At the binary-encounter-Bethe (BEB) theory on Hartree-Fock orbitals with an ωB97M-V threshold level, gaseous Mo(MeCp)(NO) (name: (methylcyclopentadienyl)(nitrosyl)molybdenum) (remark: not checked against measurements; its ionization threshold is unsure; Hartree-Fock's electronic state may differ from DFT's; a ground state's spin is unsure) shows an electron-impact ionization rate coefficient (Maxwellian electrons, kT = 2 eV) of 1.1e-15 m³/s, an electron-impact ionization rate coefficient (Maxwellian electrons, kT = 3 eV) of 6.1e-15 m³/s, an electron-impact ionization rate coefficient (Maxwellian electrons, kT = 5 eV) of 3.2e-14 m³/s and an electron-impact ionization rate coefficient (Maxwellian electrons, kT = 10 eV) of 1.5e-13 m³/s.
At the binary-encounter-Bethe (BEB) theory on Hartree-Fock orbitals with an ωB97M-V threshold level, gaseous TiCl2(NH3) (name: amminedichlorotitanium) (remark: not checked against measurements; Hartree-Fock's electronic state may differ from DFT's) shows an electron-impact ionization rate coefficient (Maxwellian electrons, kT = 2 eV) of 4.7e-16 m³/s, an electron-impact ionization rate coefficient (Maxwellian electrons, kT = 3 eV) of 3.4e-15 m³/s, an electron-impact ionization rate coefficient (Maxwellian electrons, kT = 5 eV) of 2e-14 m³/s and an electron-impact ionization rate coefficient (Maxwellian electrons, kT = 10 eV) of 9.8e-14 m³/s.
According to binary-encounter-Bethe (BEB) theory on Hartree-Fock orbitals with an ωB97M-V threshold, gaseous WH2F4 (name: tetrafluorodihydridotungsten) (remark: not checked against measurements; Hartree-Fock's electronic state may differ from DFT's) has an electron-impact ionization rate coefficient (Maxwellian electrons, kT = 2 eV) of 3.1e-17 m³/s, an electron-impact ionization rate coefficient (Maxwellian electrons, kT = 3 eV) of 3.9e-16 m³/s, an electron-impact ionization rate coefficient (Maxwellian electrons, kT = 5 eV) of 4.1e-15 m³/s and an electron-impact ionization rate coefficient (Maxwellian electrons, kT = 10 eV) of 3.2e-14 m³/s.
According to binary-encounter-Bethe (BEB) theory on Hartree-Fock orbitals with an ωB97M-V threshold, gaseous Te(tBu)F (name: (tert-butyl)fluorotellurium) (remark: not checked against measurements) has an electron-impact ionization rate coefficient (Maxwellian electrons, kT = 2 eV) of 7e-16 m³/s, an electron-impact ionization rate coefficient (Maxwellian electrons, kT = 3 eV) of 4.3e-15 m³/s, an electron-impact ionization rate coefficient (Maxwellian electrons, kT = 5 eV) of 2.3e-14 m³/s and an electron-impact ionization rate coefficient (Maxwellian electrons, kT = 10 eV) of 1.1e-13 m³/s.